Simulation summary

We ran r2SCAN with semicore states on an O atom (bonded to 1 In, 1 Ga and 1 Zn at 1.85 to 2.09 Å) in amorphous In-Ga-Zn oxide (In:Ga:Zn = 1:1:2) (defect-free, quenched sample 4) (remark: such values missed their lab check; a learned potential made the glass) and found that its nuclear quadrupole coupling constant C_Q of ¹⁷O is 5.41 MHz.

When an O atom (bonded to 2 In and 2 Ga; 3.27 Å from the defect) at an O vacancy holding two H (charge 0; as two H on metals; the missing O was bonded to 2 Ga and 1 Zn; nearest metals Zn at 1.8 Å, Ga at 2.0 Å, Ga at 2.2 Å, In at 3.6 Å and Zn at 3.7 Å) in a-InGaZnO₄ (cooling rate 270 K/ps) is calculated with HSE06 on r2SCAN geometries (remark: such values missed their lab check; a learned potential made the glass; includes a lasting rearrangement of the glass), the nuclear quadrupole coupling constant C_Q of ¹⁷O is 1.51 MHz.